Simulation summary

Formula	System	Functional	Remark	log10 of the uptake rate ratio of Mo(110) to Ta2O5 at 550 °C
pair of bare Mo(110) and, as its reference, amorphous Ta2O5 with 4.7 OH/nm²	initial uptake of MoCl5 after the inhibitor aniline (100 Pa; a layer with a one-molecule gap in each cell wherever it stays), precursor gas at 10 Pa	transition-state theory on r2SCAN+rVV10 (no better than guessing on published processes)	this method missed its lab check on sticking probabilities; first steps on ideal surfaces, not a film's selectivity; one patch of a glass that a learned potential made; the slab has a lower form; this approach missed its lab check on selectivity; uptake on Mo(110) may be too high; uptake on Ta2O5 may be too low	2.4